Simulation summary

Formula; Space group; System; Functional; Tr(κ_L)/3 at 300 K (BTE, ML interatomic potential) [W/(m K)]; Lattice thermal conductivity along the most conductive direction at 300 K from the Boltzmann transport equation with a machine-learned potential [W/(m K)]; Smallest principal value of the MLIP-based BTE lattice thermal conductivity tensor at 300 K [W/(m K)]; Lattice thermal conductivity anisotropy ratio κ_max/κ_min at 300 K (BTE, machine-learned potential); Average isotopically pure lattice thermal conductivity at 300 K (BTE, machine-learning potential) [W/(m K)]; Phonon ⟨Γ/ω⟩ at 300 K (MLIP, BTE) [%]
AgCuAuTaTe4; #156; temperature: 300; Boltzmann equation in PET-MAD, on a structure that the potential relaxed and DFT didn't; 1.11; 1.14; 1.10; 1.04; 1.12; 3.14